First-principles data

* RhAl (Pm-3m), K on Al's site: DFT-r2SCAN K Bader charge 0.51 e, magnetic moment on the K atom 0 μ_B, trace of the relaxation volume tensor 11.4 Å³, minimum K-Rh distance 2.72 Å, minimum K-Al distance 3.01 Å
* K_W in a-W36Si14N50, averaged over sites: DFT-r2SCAN (remark: a learned potential made the glass) net Bader charge of K 0.69 e, volume enclosed by the zero-flux surfaces around K 13.8 Å³, magnetic moment on K 0 μ_B, nearest-neighbor distance of K 2.41 Å
* RhSi (Pnma), K_Rh defect: DFT-r2SCAN K Bader charge 0.62 e, magnetic moment on the K atom 0 μ_B, trace of the relaxation volume tensor 16.7 Å³, minimum K-Rh distance 2.62 Å, minimum K-Si distance 2.79 Å